First-principles data

Q: What does rSCAN give for AgCu5Sn2 (Pm)?
A: The DOS within ~0.2 eV of E_F is 0.252 states/eV per atom.

Q: What does PBEsol give for Fe3Ga (Fm-3m) (fixed Fe3Si cell)?
A: The DOS within ~0.2 eV of E_F is 0.844 states/eV per atom, the avg. Fermi velocity v_F is 2.381 10⁵ m/s, the spin polarization near E_F is -14.27 % and the maximum local spin moment is 2.281 μ_B.
Experimentally, unstrained Fe3Ga (Fm-3m) has an ordered moment of 1.5 μB (for Fe, 298 K, site A).

Q: What does r2SCAN give for MoRu (Amm2)?
A: The DOS within ~0.2 eV of E_F is 1.030 states/eV per atom.

Task: estimate the PBE result for HfZrC2 (R-3m) (-3.6% uniaxial strain along [1-100], other dimensions held).
Answer: DOS within ~0.2 eV of E_F 0.144 states/eV per atom, total energy per atom referenced to zero strain 25.43 meV atom⁻¹ and uniaxial tensile stress (negative in compression) -18.02 GPa